* HfFeB4 (Cmmm), neutral C interstitial, 24-atom cell: DFT (PBEsol) N(E) within ~0.4 eV of E_F 0.361 states/eV per atom
* K2PbO2 (P-1), F substituting for O (site 1 of 4), 1 in 16: DD-r²SCANH (remark: doubtful: the result may have an error that comes from the set-up or the analysis) largest local magnetic moment (spin contribution) 0.082 μB
* In₆GaTe₆Se (Cm), neutral Te-site vacancy (site 4 of 6), 42-atom simulation cell: hybrid DFT (HSE06) N(E) within ~0.4 eV of E_F 0.306 states/eV per atom
* LaZnPO (P4/nmm), (100) surface, 6.0 Å film: DFT (PBEsol) conduction band minimum below the vacuum level 3.22 eV
* BeSe, substitutional As on the Se site in a sheet, 3.12% As doping: DFT (r2SCAN) out-of-plane distance between the outermost atoms 3.202 Å, mean distance between the dopant and its 4 nearest neighbours 2.251 Å, per-atom area change ΔA/A_0 -0.327 %
* CsCl-type CoSi, substitutional Ta on the Co site, 1/16 substitution: DFT (r2SCAN) N(E) within ~0.4 eV of E_F 0.275 states/eV per atom, spin polarisation in the vicinity of the Fermi level -2.19 %, M_tot per cell 11.88 μB, largest local magnetic moment (spin contribution) 0.972 μB
* ordered AgZnAl₀.₇₅Ga₀.₂₅Te₃ (P1): DFT-LDA (remark: doubtful: it includes the strain energy of another functional's geometry) mixing energy relative to AgZnGaTe₃ and AgZnAlTe₃ in the Cm structure 0.419 meV/atom
* ordered Ta₀.₇₅Nb₁.₂₅CN (Cm): hybrid DFT (HSE06) (remark: doubtful: the cell isn't fully relaxed) N(E) within ~0.4 eV of E_F 0.310 states/eV per atom
* Ca₃Mg₂In₂(010) (Immm), d_slab = 10.0 Å: DFT (r2SCAN) mean NN distance 3.115 Å, separation of the film's two opposite outermost atomic planes 8.218 Å, minimum nearest-neighbour distance 2.849 Å
* 2H-Ag, substitutional Sn atom, 1/36 substitution: DFT (PBEsol) (remark: doubtful) energy of substitution -0.56 eV
* Sn₂InSbSe₅ (Cmc2₁), 2D sheet, 1-layer slab: rVV10 ΔH_f -0.23 eV per atom
* wolframite-type GaTaO4 (P2/c), Al substituting for Ta, 1 in 4: r²SCAN-L M_tot per cell 2 μB, largest local magnetic moment (spin contribution) 0.577 μB
* NpOSe(100) (P4/nmm), d_slab = 7.6 Å: SOGGA (remark: doubtful: it includes the strain energy of another functional's geometry) surface energy per unit area 1.12 J m-2
* hexagonal USi₂(112̄0), d_slab = 10.0 Å: mTASK N(E) within ~0.2 eV of E_F 1.064 states/eV per atom, spin polarisation in the vicinity of the Fermi level 49.98 %, largest local magnetic moment (spin contribution) 2.498 μB
* MgBe₂Se₃ (Cc): DFT (PBEsol) volume 19.6 A^3/atom
* PdGa₅ (I4/mcm), substitutional Ni on the Pd site, 1/4 substitution: DFT (PBEsol) (remark: doubtful) N(E) within ~0.4 eV of E_F 0.250 states/eV per atom